Within harmonic transition-state theory on rev-vdW-DF2, the reaction MoO(acac)2(OH)* → MoO2(acac)2* + H* on Mo(110) (acac: acetylacetonate) (remark: this method missed its lab check on barriers; the program warned about an electronic state; a lower minimum than the products' lies just after the saddle) is found to have a log10 of the backward rate constant in s⁻¹ (300 °C, per site at unit coverages) of 0.3.
Within harmonic transition-state theory on RPBE//rev-vdW-DF2, the dissociation of adsorbed SiClN(CH₃)₂ into adsorbed N(CH₃)₂ and SiCl on the Si-terminated (112) surface of tetragonal MoSi₂ (remark: the surface itself rearranges) is found to have a log10 of the backward rate constant in s⁻¹ (300 °C, per site at unit coverages) of 8.3.